Calculated properties

compound; space group; functional; shear modulus [GPa]; Young's modulus [GPa]
CsCuHg2I6; P21; r2SCAN+rVV10; 5; 14